[r2SCAN meta-GGA] Nb2W3Mo2 [R-3m]: resistivity temperature coefficient α at 300 K = 0.38 % per K, volume resistivity at 77 K = 0.65 uOhm cm, 8 nm wire resistivity at 300 K along the best of three axes = 16 uOhm cm, current-weighted electron mean free path at 300 K = 19 nm, Drude scattering time τ at 300 K = 20 fs, electronic thermal conductivity from the Wiedemann–Franz law at 300 K = 130 W/(m·K)